First-principles data

Within HSE, monoclinic cadmium metasilicate (remark: doubtful) is found to have a directional harmonic mean hole mass ⟨1/m$_{h}$*⟩⁻¹ of 4.320 m_e. Within rev-vdW-DF2, Bi$_{2}$Cu$_{2}$O$_{2}$SSe in P4mm is found to have a directional harmonic mean hole mass ⟨1/m$_{h}$*⟩⁻¹ of 0.601 m_e. Ga3AlPAs3 in P3m1 was studied in r²SCAN, where its directional harmonic mean hole mass ⟨1/m$_{h}$*⟩⁻¹ equals 0.207 m_e. ordered CaSn$_{2}$Se$_{1.5}$S$_{1.5}$ in P2/m was studied in r²SCAN, where its directional harmonic mean hole mass ⟨1/m$_{h}$*⟩⁻¹ equals 0.184 m_e, its modulus of rigidity (Hill average) equals 31.93 GPa, its modulus of elasticity (Hill average) equals 80.36 GPa, its Poisson's ratio (Voigt–Reuss–Hill average) equals 0.259 and its longitudinal sound velocity v$_{l}$ (polycrystalline) equals 4.547 km s⁻¹. Within rVV10, C$_{5}$H$_{13}$Cl$_{3}$N$_{2}$Mg in P2$_{1}$ (remark: doubtful) is found to have a directional harmonic mean hole mass ⟨1/m$_{h}$*⟩⁻¹ of 5.187 m_e. sodium silver titanium telluride (NaAg$_{3}$TiTe$_{4}$) in P$\bar{4}$3m was studied in TASK, where its directional harmonic mean hole mass ⟨1/m$_{h}$*⟩⁻¹ equals 0.537 m_e. ordered Zr$_{0.25}$Ti$_{0.75}$O$_{2}$ in Pm was studied in r²SCAN, where its directional harmonic mean hole mass ⟨1/m$_{h}$*⟩⁻¹ equals 1.525 m_e. Within N12, lead magnesium sulfide (Pb$_{3}$Mg$_{2}$S$_{5}$) in C2/m (at the lattice parameters of Pb$_{3}$Cd$_{2}$S$_{5}$) is found to have a directional harmonic mean hole mass ⟨1/m$_{h}$*⟩⁻¹ of 0.313 m_e. Within r²SCAN, FrCsAu6Se4 in C2/m is found to have a directional harmonic mean hole mass ⟨1/m$_{h}$*⟩⁻¹ of 0.628 m_e. TlNa$_{2}$AsO$_{4}$ in I$\bar{4}$2m (at the lattice parameters of Na$_{2}$TlPO$_{4}$) was studied in MS1, where its directional harmonic mean hole mass ⟨1/m$_{h}$*⟩⁻¹ equals 1.173 m_e. Within r2SCAN+rVV10, SO$_{2}$Cl$_{2}$ (sulfuryl chloride) in Fdd2 (under 4 GPa pressure) (remark: doubtful) is found to have a directional harmonic mean hole mass ⟨1/m$_{h}$*⟩⁻¹ of 3.684 m_e. HgCsN$_{3}$O$_{6}$ in R3 (biaxially strained by -4.5% in the (0001) plane) was studied in r²SCAN (remark: doubtful), where its directional harmonic mean hole mass ⟨1/m$_{h}$*⟩⁻¹ equals 1.304 m_e. Within GGA-PBEsol, Pb2MgS3 in Amm2 is found to have a directional harmonic mean hole mass ⟨1/m$_{h}$*⟩⁻¹ of 0.209 m_e. Si$_{3}$CO$_{8}$ in C2 was studied in GGA-PBEsol (remark: doubtful), where its directional harmonic mean hole mass ⟨1/m$_{h}$*⟩⁻¹ equals 5.655 m_e. Within HSE06+D3, ordered AlSeBr$_{0.25}$Cl$_{0.25}$I$_{0.5}$ in P1 (remark: doubtful) is found to have a directional harmonic mean hole mass ⟨1/m$_{h}$*⟩⁻¹ of 0.724 m_e. LaNbO4 in I41/amd (on the lattice of LuNbO4) was studied in GGA-PBEsol (remark: doubtful), where its directional harmonic mean hole mass ⟨1/m$_{h}$*⟩⁻¹ equals 1.466 m_e. alpha-tetrathiafulvalene (C6H4S4) in P21/c (+0.5% biaxial strain in the (001) plane) was studied in r2SCAN+D3(BJ), where its directional harmonic mean hole mass ⟨1/m$_{h}$*⟩⁻¹ equals 2.117 m_e. Within LAK, Rb2GeBr2I2 in I4/mmm (-2% biaxial strain in the (001) plane) is found to have a directional harmonic mean hole mass ⟨1/m$_{h}$*⟩⁻¹ of 0.156 m_e, an E$_{strain}$ of 4.713 meV/atom and a half-trace of the in-plane stress tensor (compression negative) of -0.968 GPa. Within GLLB-SC, ordered Ga$_{0.75}$Al$_{0.25}$N in P3m1 (+0.8% strain applied along the [0001] axis) is found to have a directional harmonic mean hole mass ⟨1/m$_{h}$*⟩⁻¹ of 0.711 m_e. Within SCAN+rVV10, MgBaSbH in P4/nmm is found to have a directional harmonic mean hole mass ⟨1/m$_{h}$*⟩⁻¹ of 0.401 m_e. SnSrCs$_{2}$GeS$_{4}$ in Cm was studied in r²SCAN, where its directional harmonic mean hole mass ⟨1/m$_{h}$*⟩⁻¹ equals 0.598 m_e. C$_{6}$H$_{6}$Cl$_{2}$N$_{2}$O in P$\bar{1}$ was studied in r2SCAN+D3(BJ) (remark: doubtful), where its directional harmonic mean hole mass ⟨1/m$_{h}$*⟩⁻¹ equals 2.852 m_e. SbGaF$_{6}$ in R$\bar{3}$ was studied in GGA-PBEsol (remark: doubtful: two programs disagree under PBEsol), where its directional harmonic mean hole mass ⟨1/m$_{h}$*⟩⁻¹ equals 1.981 m_e. zinc blende Si$_{0.5}$Ge$_{0.5}$ in F$\bar{4}$3m (-1% strain applied along the [001] axis) was studied in LDA, where its directional harmonic mean hole mass ⟨1/m$_{h}$*⟩⁻¹ equals 0.165 m_e, its E$_{strain}$ equals 0.747 meV/atom and its stress along the uniaxial loading direction (positive for tension) equals -1.107 GPa.